Calculated properties

formula & space group & case & functional & theoretical VBM–CBM gap [eV] & measured \\
\hline
ordered MoS$_{0.5}$Se$_{1.5}$ & - & nanosheet, +4% uniaxial strain along the shortest lattice vector, other dimensions fixed & GFN1-xTB (tight binding) & 0.99 & - \\
VNbO$_4$ & Pmn2$_1$, no. 31 & +0.75% strain applied along the [010] axis & DFT (PBEsol) & 0.00 & - \\
SrGa2O4 & Cc & - & PBE0@PBE & 5.43 & SrGa2O4 (phase not stated): optical gap = 4.7 eV (optical absorption) \\
YGaAl2N4 & P-42m & +1.8% shear strain between [110] and [001] & HSE06@PBE & 3.06 & - \\
SnC$_3$ & P-6m2, no. 187 & - & r2SCAN+rVV10 & 0.00 & - \\
Y$_2$LuLaO$_6$ & Pm, no. 6 & ε = -3% along [010], all other strain components zero & r2SCAN meta-GGA & 4.38 & - \\
TiMoAlC & P-3m1 & - & r2SCAN meta-GGA & 0.00 & - \\
Zn2BiNbN4 & Pm & -0.75% biaxial strain in the (010) plane & DFT (PBEsol) & 0.80 & - \\